Calculated properties

We ran HSE06 on Sb3AsS6 (Pmc21) and found that its theoretical lowest direct bandgap is 1.48 eV and its theoretical band gap with SOC is 1.43 eV.
When Sn2CaO3 (Pcca) is calculated with r2SCAN+rVV10, the mass per unit volume is 4.23 g/cm^3, the ΔE vs. competing phases is 93 meV/atom and the cohesive energy is 4.97 eV per atom.
Experiment gives Ga0.75Al0.25As (alloy, F-43m) a band gap of 1.81 eV (film, 300 K, direct, reflectivity). When luzonite AlGa3As4 (P-43m) is calculated with HSE06, the theoretical energy band gap is 1.74 eV.
We ran r2SCAN on PtSi15C16 (I-42m) (no spin) and found that its mean atomic volume is 10.5 Å^3/atom.
When CdZn3S4 (I-42m) is calculated with r2SCAN+rVV10, the ΔEf is -0.92 eV per atom.
We ran r2SCAN+rVV10, against HSE06's band edges on C_i in SnCdAsP (I212121) and found that its donor energy level below the bottom of the conduction band is 0.07 eV and its deepest defect level measured from the nearest band edge is 0.07 eV.
We ran r2SCAN on RuCu3Si8P12 (P1) and found that its bulk modulus K is 105 GPa.
When the (01-18) facet of MnZnTe2 (R3m) is calculated with r2SCAN+rVV10, the E_surf is 0.47 J/m².
We ran HSE06 on AuYO2 (P63/mmc) and found that its ΔEf is -2.33 eV per atom.
We ran r2SCAN on the (11-20) facet of Fe3Mo2Si (P63/mmc) and found that its electron work function is 4.14 eV.
When caesium hexafluoroantimonate (R-3) is calculated with an optimally tuned hybrid with spin-orbit coupling, the theoretical energy band gap is 11.04 eV.
We ran r2SCAN on thallium bismuth diselenide (I41/amd) (non-spin-polarized) and found that its mass per unit volume is 8.09 g/cm^3, its cohesive energy is 2.75 eV per atom and its Fermi-level density of states is 0.173 per eV per atom.